[r²SCAN] Ta2CN in Pmma, orthorhombic: electronic DOS in a window of about ±0.4 eV centered on the Fermi energy = 0.411 states/eV per atom
[PBE] IrNiGe2 in Pmn2_1, orthorhombic, (100) face, d_slab = 7.2 Å: electronic DOS in a window of about ±0.4 eV centered on the Fermi energy = 0.565 states/eV per atom